First-principles data

Q: What does GAM give for In on the Zn site in silver zinc fluoride (Ag₂ZnF₅) (Cc, No. 9) (substituted fraction x = 1/4) (remark: doubtful: it includes the strain energy of another functional's geometry)?
A: The substitution energy is -2.42 eV.

Task: estimate the r2SCAN result for Lu on the Y site in yttrium rhodium antimonide (YRhSb) (F4̄3m, No. 216) (substituted fraction x = 1/8).
Answer: substitution energy 0.09 eV

Q: What does optB86b-vdW give for Cu on the Ge site (next to 4 Ge, 1 Nb, 5 Si and 4 Ti) in Ti₃NbGe₅Si₃ (P2, No. 3) (substituted fraction x = 1/15) (remark: doubtful: it includes the strain energy of another functional's geometry)?
A: The substitution energy is 0.83 eV.

Q: What does r2SCAN give for Co substituting for Pt (next to 8 Cu and 4 Pt) in Pt5PdCu6 (P2/m) (1 in 10) (remark: doubtful: it includes the strain energy of another functional's geometry)?
A: The substitution energy is 0.71 eV.